When Gd-doped layered hexagonal AlN (33.3% of cation sites, layers held flat) (in-plane cell vectors of the wurtzite phase's (0001) plane scaled by -2% biaxial strain, one special quasi-random Al32Gd16N48 cell) is calculated with r2SCAN+rVV10, the mean Bader charge of Al is 2.47 e, the mean Bader charge of Gd is 1.87 e and the mean Bader charge of N is -2.27 e. When gaseous Ir(hfac)(CO)2 (name: dicarbonyl(hexafluoroacetylacetonato)iridium) is calculated with B2GP-PLYP-D3(BJ)//ωB97X-D3(BJ) (remark: not checked against measurements), the vertical ionization energy is 9.25 eV, the adiabatic ionization energy is 9.08 eV, the vertical electron affinity is 1.58 eV, the adiabatic electron affinity is 2.05 eV and the anion vertical detachment energy is 2.30 eV. When a Ga atom (with a share of the trapped electrons; neighbours O at 1.90, 1.98, 2.03 and 2.18 Å; nearest metal Ga at 2.53 Å; 1.55 Å from the defect) at an O vacancy holding one H (charge -1; as H on metal; the missing O was bonded to 3 Ga; nearest metals Ga at 1.4 Å, Ga at 1.6 Å, Ga at 2.2 Å, Ga at 3.4 Å and Zn at 3.4 Å) in amorphous Ga-Zn oxide (Ga:Zn = 2:1) is calculated with r2SCAN meta-GGA (remark: a learned potential made the glass; metals trap two of the electrons, and in HSE06 such forms are almost never as stable as charge +1), the gain of s electrons in the atom's sphere (relative to the same atom without the defect) is 0.09. We ran r2SCAN+rVV10 on w-Al0.75Sc0.25N:La with La at 16.7% of cation sites (σ = 0, monodomain, single SQS configuration, Al28Sc12La8N48) and found that its clamped-ion piezoelectric constant e33 is -0.65 C/m², its internal-strain part of the piezoelectric constant e33 is 2.64 C/m² and its clamped-ion elastic constant C33 is 332 GPa. When a zirconium vacancy (V_Zr) in baddeleyite (ZrO2) (M_tot = 0 μ_B at q = 0, M_tot = 1 μ_B at q = -1) is calculated with DD-r2SCAN (remark: a lower electronic state was found; one vibration describes it poorly; the host also self-traps holes; such barriers missed their lab check, and real ones can be far lower), the classical capture barrier from the configuration-coordinate curves (hole capture at charge -1) is 0.03 eV. When Al(CH3)_ads + H_ads → Al_ads + CH4_ads on the (110) surface of tungsten is calculated with optB88-vdW//rev-vdW-DF2 (remark: the same calculation in rev-vdW-DF2 missed its lab check), the activation barrier from the separately adsorbed reactants is 2.00 eV. We ran r2SCAN meta-GGA on a beryllium dopant on a hafnium site (Be_Hf) in monoclinic HfO2 (charge state -2, Be relaxed off-center, resembling an interstitial–vacancy pair) and found that its distance from Be to O (the nearest O among the neighbors of Be and of its starting site) is 1.53 Å, its stretching force constant between Be and O (the nearest O among the neighbors of Be and of its starting site) is 12.0 eV/Å², its distance from Be to O (the 2nd nearest O among the neighbors of Be and of its starting site) is 1.55 Å, its stretching force constant between Be and O (the 2nd nearest O among the neighbors of Be and of its starting site) is 9.9 eV/Å², its distance from Be to O (the 3rd nearest O among the neighbors of Be and of its starting site) is 1.59 Å and its stretching force constant between Be and O (the 3rd nearest O among the neighbors of Be and of its starting site) is 7.7 eV/Å². When an O atom (bonded to 2 Si at 1.61 Å with an angle of 144°; 4.6 Å from the defect's centre; 4.7 Å into the amorphous SiO2 from the interface) at an O vacancy (charge 0; 4.0 Å into the amorphous SiO2 from the interface) in a stack of SiO2/4H-SiC(11-20) is calculated with HSE06 ΔSCF (remark: atoms' shifts narrowly missed their lab check; one small model of the interface), the core-level O 1s binding-energy shift (relative to the same atom without the defect) is -0.03 eV. When an intermediate of the gas-phase ligand exchange Ru(EtCp)2 + Al(CH3)3 → Ru(EtCp)(CH3) + Al(EtCp)(CH3)2 (singlet spin state, old bonds retained alongside the new) is calculated with PBE0-D3(BJ)//ωB97X-D3(BJ) (remark: not checked against measurements), the enthalpy at 298 K relative to the separated reactants is 117.5 kJ/mol. When an ordered monolayer of the phosphonic acid C11H25O4P (R-PO(OH)2 → RPO3H* + ½ H2, R = 11-hydroxyundecyl) on pristine (110) facet of Mo (4.09 molecules/nm², 2 per cell) is calculated with rev-vdW-DF2 (remark: this kind of calculation missed its lab check; such changes were mostly too negative), the change in work function on coating is -1.91 eV. We ran r2SCAN + T-matrix and Boltzmann transport on a germanium dopant on a gallium site (Ge_Ga) in corundum-type Ga2O3 (defect charge +1, conc. 1E20 cm-3, w/o free-carrier scattering, directional avg.) (remark: this method missed its lab check on dopants that give free carriers; the defect's scattering is probably a little low) and found that its reduction of the lattice thermal conductivity at 300 K is 1.7 % and its added thermal resistivity at 300 K is 1.1 m K/kW. We ran PBEsol on r2SCAN geometries on an extra K atom in organosilicate glass (SiCOH) with two methyl groups to three Si (charge +1, Fermi level at mid-gap, mean over cells' lowest sites) (remark: not checked against measurements; the glass is a bond-switching model) and found that its solution energy (against bulk K) is -1.78 eV and its solution energy (against a free K atom) is -2.71 eV. We ran r2SCAN ΔSCF on r2SCAN+rVV10 geometries on an O atom (in CH3O3S; bonded to S; accepting an H bond from O) of the adsorbed product of the step OH* + MeSO3H → O3SMe* + H2O on (0001)-oriented hexagonal La2O3 with a hydroxylated surface carrying 10.0 OH sites per nm² (adsorbed at an areal density of 0.83/nm²) (remark: its lab check passed, but had no case like this; one of several forms of this termination; the surface is metastable, as it has a lower form; the substrate's O line converged slowly; the product may have lower forms) and found that its initial-state part of the O 1s shift (relative to the substrate's own line) is 2.29 eV. When Pb3 Sr2 in P4/mbm (r2SCAN-optimized geometry) is calculated with PBEsol + Boltzmann transport with a constant mean free path (remark: the same calculation in r2SCAN missed its lab check), the apparent carrier density from the size of the mean Hall coefficient at 295 K is 1.38 ×10²² cm⁻³ and the Hall mobility at 295 K per nm of mean free path is 2.08 cm²/(V s). When CH3N(ads) on NiSi2(111) with Si termination is calculated with r2SCAN+rVV10//rev-vdW-DF2 (remark: the same calculation in rev-vdW-DF2 missed its lab check), the formation energy (against CH4(g), NH3(g) and H2(g)) is 1.61 eV. We ran r2SCAN meta-GGA on an O atom (bonded to 2 Ga and 1 Zn at 1.83 to 1.99 Å) in amorphous InGaZnO4 (defect-free, quenched sample 5) (remark: such values missed their lab check; a learned potential made the glass; the sign means little, as η is near 1) and found that its quadrupole coupling C_Q of ¹⁷O is -5.67 MHz and its field-gradient asymmetry η is 0.97. We ran optB88-vdW//rev-vdW-DF2 on the dissociation of adsorbed NH3 into adsorbed NH2 and H on Mo/N-terminated β-Mo2N(001) (remark: not checked against measurements; the program warned about an electronic state) and found that its reaction energy (each species adsorbed separately) is -0.20 eV. We ran transition-state theory on r2SCAN+rVV10 on the reaction O-H* + MoO2Cl2 → O-MoO2Cl* + HCl at a full inhibitor layer of bis(dimethylamino)dimethylsilane (bound by SiMe2(NMe2)2 + H* → SiC4H12N* + C2H7N; 2.0 per nm²), less one molecule per cell, on amorphous TiO2 with 4.1 OH per nm² (1.46 nm² cell, gas at 10 Pa) (remark: not checked against measurements; one patch of a glass that a learned potential made; with estimated vibrations) and found that its log10 of the net rate per site in s⁻¹, ignoring competing reactions (250 °C) is 1.9, its log10 of the net rate per site in s⁻¹, ignoring competing reactions (400 °C) is 1.4 and its log10 of the net rate per site in s⁻¹, ignoring competing reactions (550 °C) is 1.1. We ran r2SCAN+rVV10 on Al_5 cluster on graphene (most stable cluster geometry obtained, surface reaction not included) (remark: this method missed its lab check; a larger cell may hold a lower, longer shape) and found that its binding energy per atom against isolated adatoms (positive if bound) is 0.97 eV, its energy to detach one atom as an isolated adatom is 1.90 eV, its energy per atom relative to the bulk metal is 1.76 eV, its binding energy per atom against free atoms (positive if bound) is 1.98 eV and its energy to split into adsorbed clusters of 3 and 2 atoms is 3.08 eV. When the gas-phase reaction ZnCl(acac) → ZnCl + acac (acac: acetylacetonato) is calculated with ωB97M-V//PBE0-D3(BJ) (remark: not checked against measurements), the bond dissociation enthalpy at 298 K is 401.9 kJ/mol, the Gibbs energy of reaction at 298 K and 1 bar is 346 kJ/mol, the Gibbs energy of reaction at 500 K and 1 bar is 306 kJ/mol and the Gibbs energy of reaction at 700 K and 1 bar is 267 kJ/mol. When a neutral P atom on Si's site in H-passivated Si(001)-(2×1) (2.36 nm² surface cell) is calculated with r2SCAN+rVV10 (remark: this method missed its lab check), the segregation energy from the ninth atomic layer to the sixth atomic layer (negative if favourable) is 0.01 eV and the segregation energy from the ninth atomic layer to the top atomic layer, with that site's H gone to the gas as ½ H2 (negative if favourable) is -0.70 eV. We ran r2SCAN+rVV10 on O-deficient, La-doped monoclinic Hf0.5Zr0.5O2 (P21/c), 6.25% of cation sites holding La and 1.56% of O sites empty for charge neutrality (epitaxially strained to the (111) plane of the polar phase at -3% biaxial strain, in its own lowest-energy orientation, single Hf15Zr15La2O63 SQS) and found that its mean Born effective charge of La is 4.33 e, its mean Born effective charge of Hf is 5.19 e, its mean Born effective charge of Zr is 5.25 e and its mean Born effective charge of O is -2.62 e. When a single gas-phase pair of neutral He and Rh atoms (for the lowest-energy unrestricted determinant found) is calculated with scalar-relativistic Hartree-Fock (remark: unlike r2SCAN's), the net number of unpaired spins (1.4 Å apart) is 3, the net number of unpaired spins (1.5 Å apart) is 3, the net number of unpaired spins (1.6 Å apart) is 3 and the net number of unpaired spins (1.8 Å apart) is 3. When the gas-phase dissociative electron attachment e⁻ + Ge(NMe2)4 → Ge(NMe2)3⁻ + NMe2 is calculated with r2SCAN-D4//ωB97X-D3(BJ) (remark: not checked against measurements), the thermochemical threshold energy at 0 K is 0.98 eV.